DFT results

ZrSnS₂Se₂ (P2/m), two-dimensional (2D) nanosheet, 3 ML | DFT (LDA) | cleavage energy: 0.24 J/m²